Calculated properties

Q: What does mBJ give for USb2O6 [C2/m, no. 12]?
A: The calculated band gap is 1.19 eV.

Q: What does HSE06 give for WPt2Co [Ama2, no. 40]?
A: The calculated band gap is 0.00 eV.

Task: estimate the r2SCAN result for Fe2GaGe [Fm-3m, no. 225].
Answer: calculated band gap 0.00 eV

Q: What does HSE06 give for HfZr3Ti3In [P3m1, no. 156] (2:2 superlattice)?
A: The calculated band gap is 0.00 eV.

Q: What does M06-SX give for Na2RhSbSe4 [P21/m, no. 11] (2:2 superlattice)?
A: The calculated band gap is 1.04 eV.

Q: What does HSE06 give for UPt4Sn [F-43m]?
A: The calculated band gap is 0.00 eV.

Q: What does HSE06+D3 give for a 2D sheet of GaSe (2L, θ = 180°, Se aligned over a deeper Se atom)?
A: The calculated band gap is 2.32 eV.

Q: What does HSE06 give for Zn2CrWN4 [P3m1] (2 + 2 superlattice)?
A: The calculated band gap is 0.00 eV.

Q: What does optB88-vdW give for lithium niobate-type MgTiO3?
A: The calculated band gap is 3.42 eV.
When MgTiO3 (geikielite, R-3) is measured, the band gap is 3.7 eV.

Task: estimate the MN12-SX result for Mg4PdPtCu6 [R-3m, no. 166] (1:1 superlattice).
Answer: calculated band gap 0.00 eV

Q: What does HSEsol give for CoNiAlSi2 [P2/c, no. 13] (2:2 superlattice)?
A: The calculated band gap is 0.00 eV.

Q: What does HISS give for a 2D sheet of PbZnSeTe (parallel bilayer, Se-on-Zn stacking)?
A: The calculated band gap is 1.71 eV.

Q: What does SCAN+rVV10 give for AuSF [C2/m, no. 12]?
A: The calculated band gap is 0.00 eV.

Task: estimate the PBEsol result for Au4AgIn [Cmmm, no. 65].
Answer: calculated band gap 0.00 eV

Task: estimate the WC result for IrCd2Sn2 [Aea2] (1 + 1 superlattice).
Answer: calculated band gap 0.00 eV

Q: What does HSE06 give for ordered Sc0.5Al0.25Ga0.25N [Pm, no. 6] (1:1 superlattice)?
A: The calculated band gap is 3.93 eV.